First-principles data

When wurtzite InP in P63mc (-2% biaxial strain in the (0001) plane) is calculated with GFN1-xTB (tight binding), the strain energy is 8.540 meV atom⁻¹ and the average of the two in-plane principal stresses (tension taken as positive) is -2.615 GPa.
We ran LDA on GeSi3 in R3m (+2% biaxial strain in the (0001) plane, other dimensions held) and found that its strain energy is 11.21 meV atom⁻¹ and its average of the two in-plane principal stresses (tension taken as positive) is 4.285 GPa.